Q: What does HSE06-D3(BJ)//r2SCAN+rVV10 give for the reaction SiH2Cl2(g) → SiH2Cl* + Cl* (dissociative adsorption; SiH2Cl goes to the P atom and Cl to the Ge atom) at the two atoms of one dimer (bare Ge and bare P) on otherwise H-covered Ge(001)-2×1 (2.56 nm² cell) (remark: r2SCAN+rVV10 missed its lab check on barriers)?
A: The forward reaction barrier from the adsorbed state is 0.39 eV, the TS energy vs. separated reactants is -0.18 eV, the reverse activation barrier Ea(rev) is 0.32 eV and the overall reaction barrier, maximum energy rise from any state to a subsequent state is 0.39 eV.

Task: estimate the r2SCAN with semicore states result for an O atom (bonded to 1 In, 1 Ga and 2 Zn at 1.96 to 2.32 Å) in amorphous In-Ga-Zn oxide (In:Ga:Zn = 3:2:1) (defect-free, quenched sample 3) (remark: such values missed their lab check; a learned potential made the glass).
Answer: ¹⁷O quadrupole coupling C_Q (eQV_zz/h) -1.49 MHz